Relaxed structures from a DFT study of F on As's site in InAl3As4 (P-43m)

They can include metastable forms and reference structures, such as a clean host or a free molecule. Learned potentials proposed many of the starting structures, and made any amorphous part.

A periodic cell (Al18As23FIn6, charge +2), relaxed in r2SCAN with forces of up to 0.11 eV/Å left:
48
Lattice="-5.7807 -5.7807 5.7807 -5.7807 5.7807 5.7807 -5.7807 0 -11.5614" pbc="T T T"
As -7.297 -1.503 -10.021
As -7.302 1.476 -7.229
Al -8.333 -2.584 -6.166
In -11.569 -0.02 -5.766
In -5.821 -0.028 -5.701
Al -8.665 2.913 -5.747
As -12.927 -1.663 -4.263
As -10.043 1.489 -4.305
As -7.352 -1.579 -4.22
F -10.22 -4.403 -3.351
Al -8.713 0.01 -2.875
Al -2.953 0.011 -2.918
Al -11.506 2.881 -2.933
Al -11.444 -3.072 -2.759
As -15.77 -1.534 -1.558
As -13 1.446 -1.582
As -7.325 -4.245 -1.477
As -10.046 -1.533 -1.483
As -4.292 -1.515 -1.518
As -7.316 1.505 -1.508
As -10.116 4.273 -1.46
In -11.57 -0.035 0.036
In -5.804 -0.015 -0.025
Al -8.678 2.883 0.012
Al -8.672 -2.874 0.056
As -10.132 -4.227 1.525
As -7.269 -1.504 1.528
As -10.052 1.479 1.501
As -4.293 1.515 1.455
As -7.315 4.285 1.514
As -13.22 -1.366 1.556
Al -5.739 -2.933 2.824
Al -11.65 -2.822 2.91
Al -8.664 -0.003 2.905
Al -2.911 0.071 2.857
Al -11.547 2.834 2.896
Al -5.797 2.867 2.858
Al -14.631 0.127 3.034
As -7.308 -4.235 4.224
As -4.303 -1.474 4.204
As -10.065 -1.501 4.27
As -7.274 1.498 4.288
In -6.023 5.525 5.486
Al -8.676 -2.881 5.777
In -11.593 -0.029 5.761
Al -8.685 2.877 5.76
As -10.026 1.448 7.248
Al -8.602 -0.063 8.587

A periodic cell (Al18As23FIn6), relaxed in r2SCAN with forces of up to 0.12 eV/Å left:
48
Lattice="-5.7807 -5.7807 5.7807 -5.7807 5.7807 5.7807 -5.7807 0 -11.5614" pbc="T T T"
Al -8.791 -0.098 -8.543
As -7.425 1.5 -7.26
As -10.108 -1.677 -7.092
In -5.779 0.045 -5.857
Al -8.773 2.955 -5.79
Al -8.485 -3.041 -5.699
In -11.643 -5.247 -5.223
As -7.238 -1.49 -4.299
As -10.09 1.502 -4.285
Al -11.77 -3.137 -3.133
Al -8.709 -0.039 -2.939
Al -2.908 0.001 -2.861
Al -5.795 2.861 -2.91
Al -11.563 2.954 -2.945
As -10.108 -1.708 -1.729
As -10.009 4.43 -1.675
As -13.001 1.492 -1.57
As -7.25 -4.241 -1.525
As -4.3 -1.483 -1.476
As -7.33 1.486 -1.533
As -16.016 -1.253 -1.242
In -11.495 -0.105 -0.154
Al -8.701 -2.897 -0.051
Al -8.685 2.962 -0.08
In -5.823 0.037 0.049
F -14.6 1.356 1.328
As -13.006 -1.542 1.422
As -10.075 1.505 1.402
As -10.053 -4.282 1.485
As -7.33 -1.516 1.508
As -1.575 -1.45 1.546
As -7.32 4.291 1.514
As -4.351 1.528 1.63
Al -14.243 0.103 2.711
Al -8.704 0.025 2.865
Al -11.521 2.908 2.868
Al -5.868 -2.922 2.959
Al -5.824 3.004 3.029
As -10.119 -1.489 4.255
As -7.329 1.505 4.308
As -7.362 -4.284 4.351
Al -8.786 -2.883 5.793
In -11.576 0.009 5.804
In -5.863 -0.038 5.841
Al -8.696 2.915 5.813
As -7.45 -1.488 7.32
As -10.106 1.54 7.323
Al -8.784 0.016 8.756

A periodic cell (Al18As23FIn6, charge -2), relaxed in r2SCAN with forces of up to 0.52 eV/Å left:
48
Lattice="-5.7807 -5.7807 5.7807 -5.7807 5.7807 5.7807 -5.7807 0 -11.5614" pbc="T T T"
As -7.078 -1.271 -10.163
As -7.371 1.514 -7.247
Al -8.88 -3.11 -5.989
In -5.862 -0.061 -5.785
Al -8.748 2.95 -5.811
In -11.102 -4.66 -5.342
As -7.42 -1.665 -4.362
As -10.049 1.502 -4.296
F -9.608 -4.887 -3.343
Al -11.789 -3.104 -3.164
Al -11.553 2.943 -2.981
Al -8.719 -0.094 -2.946
Al -2.837 0.024 -2.864
Al -5.792 2.857 -2.928
As -10.16 -1.672 -1.681
As -12.995 1.526 -1.608
As -4.263 -1.502 -1.529
As -7.31 1.45 -1.548
As -7.193 -4.285 -1.414
As -10.048 4.177 -1.417
As -15.943 -1.272 -1.314
Al -8.733 -2.905 -0.064
In -11.546 -0.05 -0.117
In -5.75 0.031 -0.002
Al -8.641 2.826 0.041
As -7.355 -1.464 1.431
As -10.066 -4.325 1.482
As -13.041 -1.516 1.48
As -10.08 1.457 1.488
As -4.271 1.577 1.51
As -7.251 4.275 1.52
Al -5.862 -2.83 2.848
Al -2.855 0.01 2.823
Al -8.681 0.019 2.893
Al -11.589 2.879 2.859
Al -5.717 2.99 2.998
Al -14.264 -0.186 3.147
As -10.095 -1.497 4.238
As -4.307 -1.44 4.17
As -7.242 -4.246 4.296
As -7.288 1.54 4.27
Al -8.686 -2.861 5.717
In -5.794 0.001 5.769
Al -8.553 3.013 5.823
In -11.453 0.024 5.867
As -7.419 -1.415 7.252
As -10.012 1.627 7.312
Al -8.732 0.037 8.713

A periodic cell (Al18As23FIn6, charge -1, atomic moments summing to 0.4 μB), relaxed in r2SCAN with forces of up to 0.28 eV/Å left:
48
Lattice="-5.7807 -5.7807 5.7807 -5.7807 5.7807 5.7807 -5.7807 0 -11.5614" pbc="T T T"
As -7.22 -1.322 -10.103
As -10.095 -1.589 -7.213
As -7.438 1.507 -7.247
In -5.875 -0.025 -5.818
Al -8.798 2.938 -5.776
Al -8.85 -3.264 -5.668
In -11.384 -5.007 -5.353
As -7.393 -1.611 -4.345
As -10.126 1.504 -4.26
Al -11.782 -3.109 -3.101
Al -8.727 -0.065 -2.951
Al -5.803 -2.872 -2.919
Al -2.889 -0.003 -2.863
Al -5.783 2.829 -2.907
Al -11.608 2.967 -2.93
As -10.132 -1.689 -1.692
As -10.034 4.396 -1.613
As -4.305 -1.489 -1.501
As -13.063 1.52 -1.525
As -7.343 1.47 -1.542
As -7.214 -4.256 -1.434
As -15.985 -1.284 -1.299
In -11.536 -0.078 -0.138
Al -8.691 2.94 -0.064
Al -8.737 -2.913 -0.038
In -5.816 0.034 0.024
As -12.994 -1.587 1.443
As -10.095 1.514 1.422
As -10.08 -4.337 1.482
As -7.363 -1.489 1.478
As -7.301 4.28 1.509
F -14.491 1.239 1.595
As -4.335 1.548 1.567
Al -5.873 -2.862 2.919
Al -2.968 -0.054 2.928
Al -14.16 -0.009 2.871
Al -8.715 0.045 2.866
Al -5.794 2.986 3.002
As -10.117 -1.482 4.242
As -7.339 -4.256 4.313
As -7.331 1.53 4.291
Al -8.758 -2.868 5.759
In -5.835 -0.022 5.781
Al -8.64 2.978 5.819
In -11.511 0.018 5.857
As -7.422 -1.467 7.282
As -10.058 1.587 7.335
Al -8.746 0.018 8.74

A periodic cell (Al18As23FIn6, charge +1, atomic moments summing to 0.4 μB), relaxed in r2SCAN with forces of up to 0.14 eV/Å left:
48
Lattice="-5.7807 -5.7807 5.7807 -5.7807 5.7807 5.7807 -5.7807 0 -11.5614" pbc="T T T"
As -7.409 1.466 -7.223
As -10.086 -1.664 -7.106
In -5.76 0.006 -5.819
Al -8.748 2.928 -5.753
Al -8.524 -3.044 -5.67
In -11.695 -5.63 -5.607
F -8.998 -4.396 -4.419
As -7.255 -1.503 -4.276
As -10.096 1.505 -4.268
Al -8.686 -0.004 -2.931
Al -2.913 0 -2.88
Al -11.556 2.935 -2.897
Al -5.797 2.88 -2.895
Al -11.853 -2.848 -2.834
As -10.011 4.429 -1.666
As -10.056 -1.624 -1.635
As -7.265 -4.235 -1.529
As -4.285 -1.481 -1.48
As -13.02 1.486 -1.53
As -7.319 1.502 -1.524
As -15.924 -1.378 -1.377
In -11.498 -0.059 -0.087
Al -8.68 2.968 -0.077
Al -8.683 -2.909 -0.012
In -5.817 0.023 0.023
As -13.024 -1.517 1.442
As -10.058 1.53 1.427
As -10.066 -4.275 1.499
As -7.319 -1.502 1.508
As -7.312 4.298 1.503
As -1.582 -1.501 1.579
As -4.337 1.501 1.602
Al -14.29 0.128 2.711
Al -5.835 -2.886 2.932
Al -8.698 0.025 2.87
Al -11.519 2.91 2.883
Al -3.002 -0.08 2.999
Al -5.833 2.95 2.959
As -7.365 -4.236 4.302
As -10.097 -1.492 4.261
As -7.321 1.507 4.297
Al -8.779 -2.894 5.807
In -11.582 0.005 5.778
In -5.822 -0.012 5.803
Al -8.703 2.897 5.797
As -7.422 -1.459 7.281
As -10.116 1.538 7.305
Al -8.756 0.048 8.714

A periodic cell (Al18As23FIn6, charge -4), relaxed in r2SCAN with forces of up to 0.22 eV/Å left:
48
Lattice="-5.7807 -5.7807 5.7807 -5.7807 5.7807 5.7807 -5.7807 0 -11.5614" pbc="T T T"
Al -8.657 -0.09 -8.658
As -9.992 -1.646 -7.274
As -7.305 1.495 -7.325
In -5.857 -0.099 -5.859
Al -8.698 2.862 -5.805
In -11.229 -5.262 -5.469
Al -8.903 -3.37 -5.417
F -10.174 -2.428 -4.395
As -7.291 -1.624 -4.293
As -10.075 1.426 -4.301
As -12.958 4.34 -4.347
As -13.061 -1.657 -4.234
Al -11.196 -3.383 -3.117
Al -5.875 2.903 -2.975
Al -14.42 -0.1 -2.87
Al -8.691 -0.111 -2.91
Al -2.901 0.009 -2.909
Al -11.573 2.856 -2.906
As -10.018 4.344 -1.642
As -7.289 -4.286 -1.493
As -10.08 -1.616 -1.514
As -4.246 -1.527 -1.496
As -13.092 1.49 -1.505
As -7.319 1.468 -1.537
In -11.628 -0.103 -0.055
Al -8.736 2.902 -0.078
Al -8.671 -2.905 0.003
In -5.789 -0.006 -0.013
As -10.12 -4.32 1.46
As -7.288 -1.515 1.514
As -13.222 -1.437 1.54
As -10.095 1.471 1.459
As -4.285 1.479 1.513
As -7.309 4.23 1.488
Al -14.773 0.574 2.601
Al -5.776 -2.917 2.906
Al -8.696 0.003 2.877
Al -11.56 2.872 2.914
Al -5.773 2.89 2.936
As -10.096 -1.542 4.237
As -7.286 -4.327 4.265
As -7.282 1.454 4.294
As -4.367 4.33 4.365
Al -8.668 -2.918 5.749
In -5.782 -0.171 5.776
In -11.569 -0.01 5.772
Al -8.605 2.899 5.826
As -10.025 1.465 7.287

A periodic cell (Al18As23FIn6, charge -3, atomic moments summing to 0.4 μB), relaxed in r2SCAN with forces of up to 0.24 eV/Å left:
48
Lattice="-5.7807 -5.7807 5.7807 -5.7807 5.7807 5.7807 -5.7807 0 -11.5614" pbc="T T T"
Al -8.685 -0.114 -8.649
As -7.322 1.49 -7.344
As -10.003 -1.666 -7.244
As -10.161 4.379 -7.129
In -5.822 -0.073 -5.88
Al -8.704 2.856 -5.812
Al -8.834 -3.326 -5.393
In -11.331 -5.28 -5.287
F -10.178 -2.488 -4.386
As -7.265 -1.598 -4.308
As -10.076 1.43 -4.293
As -13.003 4.297 -4.321
Al -11.457 -3.17 -3.193
Al -5.829 2.861 -2.952
Al -8.682 -0.11 -2.922
Al -2.876 -0.004 -2.882
Al -11.574 2.861 -2.899
Al -14.466 -0.051 -2.825
As -10.001 4.367 -1.677
As -10.088 -1.651 -1.564
As -7.284 -4.293 -1.537
As -4.247 -1.526 -1.484
As -13.082 1.496 -1.475
As -7.314 1.456 -1.533
In -11.577 -0.105 -0.083
Al -8.716 2.919 -0.09
Al -8.68 -2.933 -0.023
In -5.789 -0.009 0.012
As -10.082 1.481 1.442
As -10.086 -4.339 1.473
As -13.118 -1.514 1.487
As -7.302 -1.541 1.501
As -4.288 1.486 1.542
As -7.302 4.239 1.49
Al -14.545 0.39 2.47
Al -5.795 -2.924 2.923
Al -8.692 -0.005 2.858
Al -11.541 2.884 2.9
Al -5.773 2.922 2.96
As -10.09 -1.541 4.236
As -7.27 -4.336 4.314
As -7.291 1.46 4.278
Al -8.69 -2.923 5.753
In -5.779 -0.134 5.756
In -11.576 -0.013 5.76
Al -8.627 2.876 5.819
As -7.349 -1.564 7.303
As -10.056 1.472 7.293

A periodic cell (Al18As23FIn6, charge +2), relaxed in r2SCAN with forces of up to 0.28 eV/Å left:
48
Lattice="-5.7807 -5.7807 5.7807 -5.7807 5.7807 5.7807 -5.7807 0 -11.5614" pbc="T T T"
As -7.226 -1.435 -10.047
As -7.336 1.444 -7.223
Al -8.768 -2.99 -5.868
In -5.827 -0.068 -5.71
Al -8.72 2.862 -5.737
F -9.901 -4.12 -5.103
As -7.395 -1.627 -4.292
As -4.296 1.445 -4.252
As -10.082 1.48 -4.258
Al -8.677 -0.023 -2.917
Al -2.885 -0.032 -2.872
Al -5.766 2.841 -2.867
Al -11.568 2.877 -2.904
Al -11.917 -2.604 -2.593
As -7.299 -4.266 -1.495
As -10.046 -1.551 -1.521
As -15.784 -1.503 -1.516
As -4.288 -1.522 -1.513
As -13.067 1.487 -1.536
As -7.302 1.472 -1.515
As -10.1 4.225 -1.453
Al -8.72 -2.945 0.039
In -11.541 0.026 -0.014
In -5.795 -0.026 -0.01
Al -8.647 2.847 0.032
As -13.019 -1.555 1.465
As -7.322 -1.52 1.48
As -10.053 1.485 1.519
As -4.304 1.492 1.504
As -7.276 4.279 1.509
Al -5.803 -2.867 2.853
Al -8.669 -0.019 2.897
Al -2.922 0.003 2.871
Al -11.568 2.874 2.868
Al -5.792 2.887 2.893
Al -14.149 -0.335 3.198
As -4.293 -1.515 4.241
As -7.294 -4.233 4.268
As -10.066 -1.516 4.27
As -7.292 1.508 4.274
In -5.761 0.011 5.741
Al -8.727 -2.915 5.783
In -11.529 -0.007 5.799
Al -8.645 2.921 5.768
As -7.324 -1.479 7.221
As -10.054 1.549 7.274
Al -8.684 0.032 8.63
In -11.566 -0.003 11.431

A periodic cell (Al18As23FIn6, charge +2), relaxed in r2SCAN with forces of up to 0.43 eV/Å left:
48
Lattice="-5.7807 -5.7807 5.7807 -5.7807 5.7807 5.7807 -5.7807 0 -11.5614" pbc="T T T"
As -7.274 -1.501 -10.02
As -7.214 1.528 -7.364
Al -8.532 -2.675 -5.959
In -5.777 0.03 -5.791
Al -8.623 2.864 -5.812
As -7.276 -1.51 -4.261
As -10.016 1.501 -4.304
F -10.513 -3.709 -4.235
Al -11.511 -2.866 -3.037
Al -8.654 0.021 -2.888
Al -2.873 -0.002 -2.902
Al -11.511 2.875 -2.922
As -10.029 -1.542 -1.579
As -7.274 -4.247 -1.538
As -15.763 -1.481 -1.508
As -4.263 -1.496 -1.526
As -13.049 1.502 -1.506
As -7.263 1.515 -1.515
As -10.066 4.235 -1.463
Al -8.679 -2.887 -0.015
In -11.496 -0.013 -0.049
In -5.769 0 -0.015
Al -8.618 2.869 0.03
As -12.986 -1.547 1.446
As -10.027 -4.287 1.49
As -7.283 -1.505 1.473
As -10.021 1.475 1.482
As -4.266 1.52 1.486
As -7.252 4.303 1.501
Al -5.771 -2.876 2.84
Al -11.5 2.869 2.849
Al -11.505 -2.92 2.895
Al -8.637 -0.003 2.881
Al -2.881 0.048 2.876
Al -5.758 2.906 2.875
Al -14.123 -0.329 3.172
As -4.313 -1.456 4.241
As -7.271 1.535 4.25
As -7.284 -4.214 4.262
As -10.034 -1.493 4.254
In -5.939 5.644 5.61
Al -8.66 2.903 5.748
Al -8.682 -2.853 5.787
In -11.522 0.004 5.769
In -5.798 0.046 5.771
As -7.289 -1.465 7.262
As -10.041 1.534 7.264
Al -8.659 0.039 8.635

A periodic cell (Al18As23FIn6, charge -1, atomic moments summing to 0.4 μB), relaxed in r2SCAN with forces of up to 0.50 eV/Å left:
48
Lattice="-5.7807 -5.7807 5.7807 -5.7807 5.7807 5.7807 -5.7807 0 -11.5614" pbc="T T T"
As -7.164 -1.346 -10.112
As -7.387 1.476 -7.256
Al -8.886 -3.103 -5.87
In -5.862 -0.081 -5.8
Al -8.75 2.906 -5.777
In -11.304 -4.973 -5.317
As -7.411 -1.668 -4.345
As -4.274 1.394 -4.3
As -10.087 1.471 -4.267
Al -11.752 -3.113 -3.119
Al -8.715 -0.103 -2.936
Al -2.858 -0.043 -2.865
Al -5.748 2.773 -2.903
Al -11.585 2.912 -2.928
As -10.136 -1.706 -1.68
As -4.294 -1.532 -1.516
As -7.317 1.425 -1.532
As -13.052 1.481 -1.533
As -10.034 4.257 -1.519
As -7.213 -4.32 -1.438
As -15.944 -1.299 -1.28
Al -8.73 -2.957 -0.054
In -11.546 -0.109 -0.101
In -5.784 -0.007 0.024
Al -8.662 2.854 -0.008
As -12.967 -1.647 1.474
As -7.357 -1.527 1.454
As -10.08 1.451 1.455
As -4.309 1.542 1.547
As -7.262 4.24 1.519
F -14.902 0.885 1.828
Al -5.874 -2.9 2.877
Al -8.691 -0.011 2.877
Al -2.914 -0.037 2.872
Al -11.59 2.845 2.86
Al -14.184 -0.18 2.986
Al -5.756 2.969 3.019
As -10.092 -1.529 4.245
As -4.345 -1.515 4.23
As -7.295 -4.299 4.306
As -7.312 1.506 4.283
Al -8.719 -2.902 5.742
In -5.823 -0.026 5.785
Al -8.61 2.961 5.811
In -11.486 -0.017 5.854
As -7.401 -1.486 7.267
As -10.03 1.561 7.322
Al -8.731 -0.014 8.729

A periodic cell (Al18As23FIn6, charge -1, atomic moments summing to 0.4 μB), relaxed in r2SCAN with forces of up to 0.44 eV/Å left:
48
Lattice="-5.7807 -5.7807 5.7807 -5.7807 5.7807 5.7807 -5.7807 0 -11.5614" pbc="T T T"
As -7.098 -1.306 -10.177
As -7.331 1.475 -7.296
Al -8.894 -3.115 -5.965
In -5.879 -0.11 -5.798
Al -8.722 2.922 -5.832
In -11.17 -4.993 -5.521
As -7.44 -1.698 -4.364
As -10.051 1.476 -4.324
F -9.799 -4.788 -3.218
Al -11.634 -3.162 -3.145
Al -8.716 -0.1 -2.96
Al -11.559 2.91 -2.99
Al -2.881 -0.013 -2.918
Al -5.823 2.861 -2.95
As -10.139 -1.675 -1.679
As -4.282 -1.532 -1.561
As -7.312 1.434 -1.571
As -13.034 1.487 -1.617
As -7.215 -4.309 -1.44
As -15.91 -1.336 -1.395
As -10.072 4.143 -1.434
Al -8.731 -2.932 -0.069
In -11.572 -0.08 -0.122
In -5.763 -0.001 -0.03
Al -8.649 2.792 0.015
As -7.341 -1.508 1.417
As -10.109 -4.336 1.451
As -13.111 -1.489 1.484
As -10.084 1.42 1.465
As -4.282 1.54 1.49
As -7.269 4.253 1.481
Al -5.847 -2.892 2.809
Al -2.869 -0.02 2.818
Al -11.596 2.836 2.837
Al -8.68 -0.024 2.869
Al -5.753 2.954 2.946
Al -14.379 -0.13 3.135
As -7.272 -4.292 4.234
As -10.088 -1.536 4.221
As -4.315 -1.503 4.157
As -7.286 1.501 4.248
Al -8.684 -2.909 5.695
In -5.787 -0.032 5.739
In -11.469 -0.013 5.82
Al -8.569 2.981 5.765
As -7.326 -1.53 7.221
As -9.99 1.565 7.267
Al -8.679 -0.035 8.645

A periodic cell (Al18As23FIn6, charge -2), relaxed in r2SCAN with forces of up to 0.42 eV/Å left:
48
Lattice="-5.7807 -5.7807 5.7807 -5.7807 5.7807 5.7807 -5.7807 0 -11.5614" pbc="T T T"
As -7.107 -1.302 -10.164
As -7.403 1.484 -7.233
Al -8.93 -3.116 -5.999
In -5.882 -0.086 -5.783
Al -8.774 2.913 -5.794
In -11.126 -4.669 -5.326
As -7.446 -1.69 -4.368
As -4.283 1.403 -4.295
As -10.079 1.471 -4.28
F -9.366 -5.012 -3.677
Al -11.821 -3.127 -3.136
Al -11.589 2.915 -2.972
Al -8.735 -0.123 -2.942
Al -2.848 -0.022 -2.852
Al -5.773 2.79 -2.916
As -10.172 -1.709 -1.677
As -13.026 1.494 -1.59
As -4.291 -1.536 -1.525
As -7.326 1.418 -1.54
As -7.222 -4.326 -1.424
As -10.065 4.181 -1.446
As -15.968 -1.299 -1.29
Al -8.749 -2.945 -0.062
In -11.565 -0.09 -0.111
In -5.77 0 0.01
Al -8.663 2.817 0.027
As -7.375 -1.501 1.433
As -13.003 -1.616 1.478
As -10.1 1.44 1.476
As -4.291 1.554 1.514
As -7.265 4.238 1.528
Al -2.874 -0.013 2.818
Al -5.885 -2.866 2.856
Al -8.701 -0.004 2.884
Al -11.617 2.849 2.855
Al -5.732 2.96 3.012
Al -14.221 -0.257 3.101
As -10.107 -1.522 4.238
As -4.339 -1.447 4.152
As -7.266 -4.279 4.31
As -7.316 1.514 4.274
Al -8.709 -2.886 5.722
In -5.818 -0.024 5.772
Al -8.586 2.979 5.832
In -11.483 -0.009 5.867
As -7.436 -1.446 7.258
As -10.038 1.583 7.32
Al -8.756 -0.002 8.729

A periodic cell (Al18As23FIn6, charge -2), relaxed in r2SCAN with forces of up to 0.26 eV/Å left:
48
Lattice="-5.7807 -5.7807 5.7807 -5.7807 5.7807 5.7807 -5.7807 0 -11.5614" pbc="T T T"
As -7.327 1.488 -7.362
As -10.006 -1.689 -7.205
As -10.175 4.424 -7.075
In -5.779 -0.046 -5.905
Al -8.706 2.857 -5.818
Al -8.702 -3.25 -5.35
In -11.489 -5.376 -5.152
F -10.177 -2.583 -4.392
As -7.218 -1.539 -4.296
As -10.079 1.437 -4.29
Al -11.58 -3.083 -3.244
Al -8.683 -0.098 -2.92
Al -2.853 -0.012 -2.858
Al -5.791 2.828 -2.938
Al -11.578 2.862 -2.892
Al -14.504 -0.017 -2.806
As -9.983 4.4 -1.738
As -7.298 -4.294 -1.586
As -10.091 -1.676 -1.603
As -4.249 -1.518 -1.473
As -13.076 1.492 -1.453
As -7.31 1.457 -1.528
In -11.535 -0.114 -0.103
Al -8.701 2.948 -0.111
Al -8.677 -2.941 -0.04
In -5.791 -0.002 0.031
As -13.035 -1.582 1.44
As -10.07 1.498 1.417
As -10.048 -4.349 1.478
As -7.301 -1.556 1.497
As -7.301 4.251 1.489
As -4.3 1.5 1.576
Al -14.396 0.295 2.352
Al -8.687 -0.003 2.836
Al -5.802 -2.928 2.94
Al -2.939 -0.127 2.939
Al -11.521 2.893 2.892
Al -5.785 2.954 2.984
As -10.087 -1.535 4.229
As -7.297 1.464 4.272
As -7.256 -4.336 4.364
In -5.779 -0.113 5.747
In -11.598 -0.018 5.736
Al -8.715 -2.914 5.765
Al -8.666 2.845 5.806
As -7.397 -1.498 7.28
As -10.097 1.469 7.287
As -7.306 4.229 7.287

A periodic cell (Al36As47FIn12, charge +2), relaxed in r2SCAN:
96
Lattice="5.7807 11.5614 5.7807 5.7807 5.7807 -11.5614 -5.7807 11.5614 -5.7807" pbc="T T T"
F 1.358 18.717 -14.898
Al 0.026 14.421 -14.445
Al 2.728 17.458 -14.315
As 4.242 18.904 -13.066
As 1.463 15.833 -13.026
Al 2.91 14.444 -11.56
In 5.755 17.342 -11.573
In 5.777 23.127 -11.562
Al 2.898 8.676 -11.521
In 5.756 11.585 -11.526
In -0.02 17.327 -11.488
Al 2.911 20.256 -11.493
As 1.569 13.013 -10.07
As 7.281 13.084 -10.056
As 4.276 15.838 -10.06
As 4.424 9.915 -10.02
As -1.523 15.82 -10.022
As 1.511 18.847 -10.033
As 4.306 21.633 -10.021
Al -0.001 8.672 -8.667
Al 2.967 11.487 -8.672
Al 8.641 11.57 -8.687
Al 0.072 14.436 -8.717
Al 5.776 14.456 -8.667
Al 2.9 17.337 -8.664
Al 2.897 23.12 -8.659
Al 5.798 20.229 -8.648
Al 5.908 8.493 -8.535
As -1.446 13.016 -7.353
As 4.266 7.24 -7.253
As 7.327 10.029 -7.276
As 1.507 10.055 -7.292
As 4.277 13.059 -7.299
As 1.511 15.829 -7.286
As 7.284 15.844 -7.287
As 4.272 18.852 -7.29
As 1.504 21.618 -7.288
As 7.313 21.612 -7.271
As 4.279 24.639 -7.292
Al -2.553 14.79 -6.188
Al 2.902 2.905 -5.798
In 0.001 5.799 -5.802
Al 2.892 8.689 -5.783
In 5.771 11.552 -5.793
Al 2.902 14.447 -5.784
Al 8.644 14.427 -5.796
In 5.774 17.348 -5.783
In 0.009 17.363 -5.812
Al 2.892 20.233 -5.793
In 5.791 23.125 -5.796
Al -2.884 8.674 -5.746
In 0.023 11.546 -5.75
As 1.461 7.346 -4.295
As 4.279 10.056 -4.28
As 7.291 13.046 -4.279
As 1.527 13.059 -4.279
As -1.523 15.814 -4.275
As 4.282 15.839 -4.28
As 1.513 18.837 -4.28
As 7.283 18.851 -4.27
As 4.289 21.612 -4.292
As -1.638 10.196 -4.248
As 10.046 15.817 -4.236
Al 2.888 23.127 -2.963
Al -2.877 5.764 -2.889
Al 2.874 5.844 -2.932
Al -0.063 8.741 -2.894
Al 5.784 8.678 -2.889
Al 2.898 11.553 -2.887
Al 0.024 14.425 -2.905
Al 5.783 14.447 -2.906
Al 2.891 17.33 -2.886
Al 8.642 17.35 -2.883
Al -0.023 20.206 -2.934
As 1.445 4.336 -1.563
As -1.509 7.292 -1.519
As 4.258 7.304 -1.517
As 1.485 10.071 -1.513
As 4.271 13.077 -1.524
As 1.486 15.838 -1.512
As 7.28 15.836 -1.513
As -1.516 18.842 -1.522
As 4.257 18.87 -1.508
As 1.55 21.594 -1.545
Al 2.871 8.678 -0.013
In 5.768 11.563 -0.029
Al 2.884 14.448 -0.02
As 4.269 10.062 1.484
As 1.488 13.08 1.484
As 7.294 13.07 1.465
As 4.274 15.845 1.471
As 1.521 18.837 1.509
Al 2.856 11.55 2.846
Al 5.793 14.45 2.811
As 4.245 13.13 4.222
In 5.512 11.308 5.494

A periodic cell (Al36As47FIn12), relaxed in r2SCAN:
96
Lattice="5.7807 11.5614 5.7807 5.7807 5.7807 -11.5614 -5.7807 11.5614 -5.7807" pbc="T T T"
Al -0.025 14.5 -14.473
Al 2.861 23.069 -14.452
As 1.548 15.968 -13.215
As 4.233 24.613 -13.063
Al 2.886 14.506 -11.644
In 0.001 17.337 -11.6
Al 2.842 20.222 -11.612
In 5.762 23.14 -11.544
In 5.753 6.289 -11.037
As 4.2 10.057 -10.106
As 7.28 13.039 -10.052
As 1.509 13.108 -10.104
As -1.503 15.821 -10.076
As 4.263 15.834 -10.078
As 1.498 18.834 -10.07
As 4.222 21.614 -10.093
As 7.276 18.845 -10.027
As 7.273 24.65 -10.042
Al 5.61 8.417 -8.928
Al 2.869 11.572 -8.703
Al 5.768 14.439 -8.689
Al 0.022 14.471 -8.689
Al 2.885 17.335 -8.675
Al -0.002 20.21 -8.672
Al 5.727 20.236 -8.688
Al 2.86 23.118 -8.68
Al 8.631 23.112 -8.663
Al 8.667 17.331 -8.634
As 7.203 9.863 -7.48
As 4.195 7.226 -7.296
As 1.541 10.019 -7.311
As -1.439 13.022 -7.324
As 4.265 13.05 -7.31
As 1.506 15.846 -7.265
As 7.253 15.827 -7.288
As 4.236 18.858 -7.28
As 1.485 21.611 -7.276
As 7.195 21.642 -7.292
As 4.243 24.658 -7.309
As 10.03 18.832 -7.232
In 5.79 11.459 -5.894
Al 2.884 8.626 -5.762
In 0.074 11.527 -5.813
Al 2.902 14.442 -5.78
Al 8.647 14.45 -5.78
In 5.756 17.345 -5.785
Al 8.59 20.242 -5.826
In 5.714 23.155 -5.759
Al -2.673 14.291 -5.666
In 0.033 17.39 -5.745
Al 2.865 20.239 -5.748
F -2.993 12.917 -4.407
As -1.419 10.004 -4.313
As 4.287 10.031 -4.296
As 7.243 13.014 -4.327
As 1.528 13.053 -4.27
As 4.256 15.842 -4.268
As 10.023 15.867 -4.292
As 7.265 18.831 -4.269
As 1.528 7.206 -4.232
As -1.444 15.839 -4.239
As 1.483 18.913 -4.178
As 4.236 21.626 -4.233
Al -2.669 11.646 -3.036
Al 0.033 8.617 -2.872
Al 2.904 11.531 -2.891
Al 5.742 14.402 -2.91
Al 0.071 14.467 -2.858
Al 8.587 17.259 -2.865
Al 2.89 17.357 -2.864
Al 5.766 20.222 -2.889
Al -0.008 2.853 -2.815
Al 2.901 5.681 -2.818
Al 2.825 23.087 -2.807
Al -0.011 20.336 -2.745
As -1.508 7.26 -1.512
As 4.268 7.269 -1.495
As 1.523 10.029 -1.497
As 4.25 13.048 -1.489
As -1.458 13.094 -1.498
As 7.197 15.787 -1.478
As 1.533 15.856 -1.456
As 4.246 18.882 -1.481
As 1.565 4.114 -1.354
As 1.363 21.846 -1.244
In 0.009 5.735 -0.005
Al 2.903 8.652 0.031
In 0.026 11.544 0.008
In 5.775 11.562 0.025
Al 2.896 14.441 0.043
Al 8.633 14.431 0.013
In 5.731 17.339 0.028
Al 2.831 20.289 -0.002
As 4.274 10.058 1.536
As 7.277 13.056 1.551
As 4.275 15.818 1.564
